Computed values

amorphous GeSeS (atomic ratio Ge:Se:S = 30:20:50); r2SCAN with HSE06's shift (remark: a learned potential made the glass); refractive index at a wavelength of 1550 nm: 2.145
amorphous Al60Mg34Ti6 oxide; HSE06 (remark: a learned potential made the glass); calculated energy gap including band tails: 4.79 eV
amorphous La-Hf-O-N (cation ratio La:Hf = 60:40, N/(N+O) = 0.3); r2SCAN (remark: a learned potential made the glass); total dielectric constant (electronic + ionic): 24.9
amorphous Si50La26Zr16Ti8 oxide; r2SCAN+rVV10 (remark: a learned potential made the glass); gravimetric density: 4.100 g/cm3; elastic modulus: 81.6 GPa; average cation coordination: 5.21; average bond length: 2.052 Å; formation energy per atom (E_form): -3.33 eV per atom
amorphous Nb50Zr50 oxide; r2SCAN+rVV10 (remark: a learned potential made the glass); gravimetric density: 4.972 g/cm3; elastic modulus: 102 GPa; average cation coordination: 6.20; average bond length: 2.066 Å; formation energy per atom (E_form): -3.22 eV per atom
amorphous Co58B21Fe15Y6; r2SCAN (remark: a learned potential made the glass); gravimetric density: 7.613 g/cm3; mean coordination number (MCN): 11.8; average bond length: 2.468 Å; formation energy per atom (E_form): -0.0241 eV per atom
amorphous Si-Al-O-N (cation ratio Si:Al = 92:8, N/(N+O) = 0.25); r2SCAN with HSE06's shift (remark: a learned potential made the glass); calculated E_Tauc: 5.72 eV; refractive index at a wavelength of 633 nm: 1.617
amorphous SiSe (atomic ratio Si:Se = 50:50); r2SCAN (remark: a learned potential made the glass); total dielectric constant (electronic + ionic): 8.25